1. orthorhombic Au2SO4 (gold(I) sulfate) in Fddd, two-dimensional crystal, N = 2 layers: r²SCAN+rVV10 ionization potential 5.86 eV